Calculated properties

Formula & Symmetry & Case & Method & Remark & Result \\
\hline
CuAu-I ordered InGaAs2 & P-4m2, No. 115 & Be_Ga-Vac_As pair, In and Ga in alternate (001) planes (the real alloy is mostly random), charge +2, atom: As with 1 Be at 2.21 Å, 1 Ga at 2.48 Å and 2 In at 2.62 Å, 2.2 Å from the defect & DFT-r2SCAN & - & ground-state q_Bader(As) -1.05 e; defect-induced change in the Bader charge on arsenic -0.36 e \\
bare InAs(110) & - & surface As atom (bonded to 3 In, and to Si of the adsorbate; 0.4 Å below the adsorbate-free surface's top heavy atom) beside the adsorbed product of the step SiH3(NiPr2) → SiH3* + NiPr2*, coverage 0.64 per nm² & r²SCAN on r²SCAN+rVV10 geometries & the product may have lower forms & Bader atomic charge q(As) in the electronic ground state -0.97 e; net Bader charge of the core-ionized arsenic atom, core-hole charge included -0.98 e \\
zinc-blende AlAs & F-43m & vacancy of Al next to interstitial H, charge -2 & DFT-r2SCAN & - & net atomic charge from Bader analysis for one As atom 2.1 Å from the center of the defect -1.23 e; mean QTAIM charge q(As) of 3 atoms 2.5 Å from the centre of the defect -1.81 e; mean QTAIM charge q(Al) of 3 atoms 3.6 Å from the centre of the defect 1.99 e; mean QTAIM charge q(Al) of 6 atoms 4.0 Å from the centre of the defect 1.97 e; mean QTAIM charge q(Al) of 3 atoms 4.4 Å from the centre of the defect 1.97 e \\